Q: What does DFT-r2SCAN give for ScPt2Zn2 (space group P21/m)?
A: The Pt–Zn nearest-neighbor distance is 2.62 Å, the Zn–Zn nearest-neighbor distance is 2.62 Å and the Sc–Pt nearest-neighbor distance is 2.68 Å.

Task: estimate the DFT-r2SCAN result for BaGaSn3 (space group I4mm).
Answer: Ga–Sn nearest-neighbor distance 2.75 Å and Ba–Ga nearest-neighbor distance 3.65 Å

Q: What does r²SCAN+U give for NiZrF6 (space group R-3)?
A: The Ni–F nearest-neighbor distance is 2.00 Å and the Zr–F nearest-neighbor distance is 2.02 Å.

Task: estimate the r²SCAN+U result for AgCu3Pd4O12 (space group Im-3).
Answer: Cu–O nearest-neighbor distance 1.88 Å, Pd–O nearest-neighbor distance 2.01 Å and Ag–O nearest-neighbor distance 2.70 Å

Q: What does r²SCAN+rVV10 give for La3NSe3 (space group C2/m)?
A: The La–N nearest-neighbor distance is 2.27 Å and the La–Se nearest-neighbor distance is 2.90 Å.

Task: estimate the DFT-r2SCAN result for CoNi4Ir2 (space group C2/m).
Answer: Ni–Ni nearest-neighbor distance 2.46 Å, Ni–Ir nearest-neighbor distance 2.49 Å and Co–Ni nearest-neighbor distance 2.55 Å

Q: What does DFT-r2SCAN give for Ba6AgAu2P (space group R3)?
A: The Ba–P nearest-neighbor distance is 3.16 Å, the Ba–Au nearest-neighbor distance is 3.31 Å and the Ba–Ag nearest-neighbor distance is 3.43 Å.

Q: What does DFT-r2SCAN give for Ti3Nb2Rh (space group Cmmm)?
A: The Ti–Rh nearest-neighbor distance is 2.66 Å and the Ti–Nb nearest-neighbor distance is 2.69 Å.

Task: estimate the DFT-r2SCAN result for Sr2IrPd3As4 (space group P-4m2).
Answer: Pd–As nearest-neighbor distance 2.53 Å, Ir–As nearest-neighbor distance 2.54 Å and Sr–As nearest-neighbor distance 3.32 Å

Q: What does r²SCAN+rVV10 give for CsPuHCl6 (space group P1)?
A: The H–Cl nearest-neighbor distance is 1.36 Å, the Pu–Cl nearest-neighbor distance is 2.53 Å and the Cs–Cl nearest-neighbor distance is 3.50 Å.

Q: What does r²SCAN+rVV10 give for Tl3Sc3US8 (space group R-3m)?
A: The Sc–S nearest-neighbor distance is 2.60 Å, the U–S nearest-neighbor distance is 2.69 Å and the Tl–S nearest-neighbor distance is 3.20 Å.

Task: estimate the r²SCAN+rVV10 result for CsNdS4 (space group P4/nbm).
Answer: S–S nearest-neighbor distance 2.10 Å, Nd–S nearest-neighbor distance 2.94 Å and Cs–S nearest-neighbor distance 3.58 Å

Q: What does DFT-r2SCAN give for SrCa5O6 (space group C2/m)?
A: The Ca–O nearest-neighbor distance is 2.35 Å and the Sr–O nearest-neighbor distance is 2.49 Å.

Task: estimate the r²SCAN+rVV10 result for C18H24CuN6O6 (space group P-1).
Answer: H–O nearest-neighbor distance 0.98 Å, N–H nearest-neighbor distance 1.01 Å, H–C nearest-neighbor distance 1.08 Å, C–O nearest-neighbor distance 1.23 Å, N–C nearest-neighbor distance 1.34 Å and N–Cu nearest-neighbor distance 1.97 Å

Q: What does DFT-r2SCAN give for CuPdTeO6 (space group C2/c)?
A: The Te–O nearest-neighbor distance is 1.92 Å, the Pd–O nearest-neighbor distance is 1.97 Å and the Cu–O nearest-neighbor distance is 1.98 Å.

Task: estimate the DFT-r2SCAN result for SrPdO(AsO4) (space group C2/c).
Answer: As–O nearest-neighbor distance 1.68 Å, Pd–O nearest-neighbor distance 1.89 Å and Sr–O nearest-neighbor distance 2.58 Å

Q: What does r²SCAN+rVV10 give for K2Sc2USe6 (space group C2/m)?
A: The Sc–Se nearest-neighbor distance is 2.72 Å, the U–Se nearest-neighbor distance is 2.82 Å and the K–Se nearest-neighbor distance is 3.24 Å.

Q: What does r²SCAN+U give for CaCuGeO4·H2O (space group P21/c)?
A: The O–H nearest-neighbor distance is 0.99 Å, the Ge–O nearest-neighbor distance is 1.74 Å, the Cu–O nearest-neighbor distance is 1.92 Å and the Ca–O nearest-neighbor distance is 2.31 Å.

Task: estimate the r²SCAN+rVV10 result for C9H12BrN3O4S (space group P-1).
Answer: C–H nearest-neighbor distance 1.08 Å, C–O nearest-neighbor distance 1.22 Å, C–N nearest-neighbor distance 1.30 Å, C–C nearest-neighbor distance 1.35 Å, O–S nearest-neighbor distance 1.43 Å and C–Br nearest-neighbor distance 1.90 Å

Q: What does r²SCAN+rVV10 give for Ba4SbAs2 (space group I-42d)?
A: The Ba–As nearest-neighbor distance is 3.30 Å and the Ba–Sb nearest-neighbor distance is 3.44 Å.

Q: What does r²SCAN+rVV10 give for La2Au2Sb (space group P4/mbm)?
A: The Au–Au nearest-neighbor distance is 2.78 Å, the La–Au nearest-neighbor distance is 3.07 Å and the Au–Sb nearest-neighbor distance is 3.15 Å.

Q: What does r²SCAN+U give for Cs4PuCl6 (space group Cmce)?
A: The Pu–Cl nearest-neighbor distance is 2.88 Å and the Cs–Cl nearest-neighbor distance is 3.44 Å.

Task: estimate the DFT-r2SCAN result for TiNb3C2P2 (space group P3m1).
Answer: Ti–C nearest-neighbor distance 2.18 Å, Nb–C nearest-neighbor distance 2.22 Å, Ti–P nearest-neighbor distance 2.53 Å and Nb–P nearest-neighbor distance 2.56 Å

Q: What does DFT-r2SCAN give for LaAu7Zn5 (space group Imm2)?
A: The Zn–Zn nearest-neighbor distance is 2.59 Å, the Au–Zn nearest-neighbor distance is 2.63 Å, the Au–Au nearest-neighbor distance is 2.86 Å and the La–Au nearest-neighbor distance is 3.07 Å.